LDA run on orthorhombic Pd5Si (Cmcm) finished: DOS within ~0.4 eV of E_F = 0.711 states/eV per atom
DD-RSH-CAM run on Y2ZnO4 (C2/m), Cd substituting for Zn, 1 in 4 finished: theoretical largest spacing between adjacent energy levels near the Fermi level = 5.697 eV, theoretical gap between the highest occupied and lowest unoccupied levels = 5.697 eV
r²SCAN run on hexagonal MoW2TaP4(11-20) surface (P-6m2), d_slab = 4.8 Å finished: surface energy = 2.29 J m-2
rVV10 run on GeO (Imm2), sheet, 4 layers finished: CBM depth below vacuum = 3.32 eV
PBEsol run on AgMg3Sr4, slab model of the (110) surface, around 11 Å in thickness, indices relative to the ordered structure's axes, outermost Sr exchanged for Eu finished: workfunction = 2.85 eV
r²SCAN+D3(BJ)-ATM run on Na6Ca3Ge3Se2Br16 (P1), far pair finished: theoretical largest spacing between adjacent energy levels near the Fermi level = 1.557 eV, theoretical gap between the highest occupied and lowest unoccupied levels = 1.557 eV
PBEsol+DMFT run on AlCu3Ag2, slab model of the (001) surface, around 13 Å in thickness, indices relative to the ordered structure's axes, outermost Ag exchanged for Co finished: maximum PM-phase persistent d-shell moment = 1.364 Bohr magnetons, largest instantaneous d-shell moment m_inst = 1.746 Bohr magnetons, quasi-particle mass in units of the bare band mass = 3.820
HLE17 run on rhombohedral ZnIrSr2 (R3m) finished: DOS within ~0.2 eV of E_F = 0.692 states/eV per atom, average Fermi velocity = 4.198 10⁵ m/s
HISS run on tetragonal RhRuBaP2 (I-4m2) finished: DOS within ~0.4 eV of E_F = 0.277 states/eV per atom
PBEsol run on trigonal Zn2CdMgTe4(11-20) surface (P3m1), d_slab = 11.0 Å finished: ionization energy = 5.44 eV
PBEsol run on cubic BiNa2Rb (Fm-3m) finished: cell volume per atom = 31.7 Å^3/atom
MS-PBEl run on cubic GaMn4Ta (F-43m), neutral v_Ga, 24-atom supercell, referenced to the pure elements (remark: doubtful: it includes the strain energy of another functional's geometry) finished: defect formation enthalpy ΔH_f = 3.48 eV
MS2 run on tetragonal Al4Si2SeS (I-4) finished: theoretical bandgap = 1.43 eV
HSE06 run on monoclinic Cu2NaK3As2 (Pm), Cd_Na, substitution level 1/4 finished: theoretical largest spacing between adjacent energy levels near the Fermi level = 0.692 eV, theoretical gap between the highest occupied and lowest unoccupied levels = 0.000 eV
r²SCAN run on C14 WBe2, Ta_W, substitution level 1/12 finished: DOS within ~0.4 eV of E_F = 0.240 states/eV per atom
PBEsol run on monoclinic NiGeP3(010) surface (Cc), d_slab = 15.8 Å finished: DOS within ~0.2 eV of E_F = 0.295 states/eV per atom
HSE06 run on orthorhombic ZrHf2N(100) surface (Cmmm), d_slab = 7.2 Å (remark: doubtful: it includes the strain energy of another functional's geometry) finished: surface energy = 1.90 J m-2
WC run on triclinic Ag3Sc3Mg2 (P-1), neutral Ag_Sc (next to 6 Ag, 4 Mg and 4 Sc), 32-atom supercell, referenced to the pure elements (remark: doubtful: it includes the strain energy of another functional's geometry) finished: defect formation enthalpy ΔH_f = 0.33 eV
r²SCAN run on monoclinic Cd5SSe2Te2 (Cm) finished: enthalpy of formation = -0.68 eV atom⁻¹
r²SCAN run on rhombohedral AlZr6N(11-20) surface (R-3), d_slab = 8.4 Å finished: DOS within ~0.2 eV of E_F = 1.036 states/eV per atom
GW (G0W0@r²SCAN) run on orthorhombic MoWSSe3 (Pmm2) finished: theoretical largest spacing between adjacent energy levels near the Fermi level = 1.247 eV, theoretical gap between the highest occupied and lowest unoccupied levels = 1.247 eV
optB86b-vdW run on TiV3Ru8Ni4 (I4/mmm) (remark: doubtful: it includes the strain energy of another functional's geometry) finished: enthalpy of mixing ΔH_mix from the P4/mmm end members VRu2Ni and TiRu2Ni = -1.980 meV/atom
HSE12s run on Au3Cu (I4/mmm), (100) surface, 5.9 Å film finished: theoretical bandgap = 0.00 eV [measured: bulk Au3Cu (ordered L1_2, Pm-3m): band gap = 0 eV (metallic, no gap)]
r²SCAN run on trigonal W2VCN2 (P3m1) finished: DOS within ~0.4 eV of E_F = 0.328 states/eV per atom
PBEsol run on monoclinic Al4Au2PtAg (P2_1) (remark: doubtful: it relaxed to a cell whose proportions differ from the given one's by over 8%) finished: DOS within ~0.4 eV of E_F = 0.183 states/eV per atom, enthalpy of mixing ΔH_mix from the P-1 end members AgAuAl2 and PtAuAl2 = -6.117 meV/atom
r²SCAN+SOC run on orthorhombic Zn5CuHf6 (Immm) finished: DOS within ~0.4 eV of E_F = 0.629 states/eV per atom
r²SCAN run on TlSe-type GaInTe2(100) surface, d_slab = 16.5 Å finished: surface energy = 0.17 J m-2
MACE-MPA-0 (machine-learned potential) run on Mn5Fe (Cmmm) (remark: without LO-TO splitting) finished: highest Γ-point phonon frequency = 183 cm⁻¹
HSE06+D3 run on monoclinic Bi4STe5 (Cm) finished: cell volume per atom = 33.4 Å^3/atom
r²SCAN run on orthorhombic Pb2CsCl5(100) surface (Immm), d_slab = 6.5 Å finished: CBM depth below vacuum = 2.89 eV
AM05 run on Ca2MgWO6 (P21/c), (010) surface, 11.1 Å film finished: theoretical lowest direct band-gap energy E_dir = 2.413 eV
PBEsol run on CsAgSnCl6 (P312) (remark: doubtful) finished: hole conductivity effective mass (directional harmonic mean) = 5.052 m₀